V2AlC (P63/mmc), K on Al's site by DFT-r2SCAN → μ(K) 0 μ_B, relaxation volume ΔV_rel 13.5 Å^3, minimum K-V distance 2.81 angstrom, minimum K-Al distance 2.97 angstrom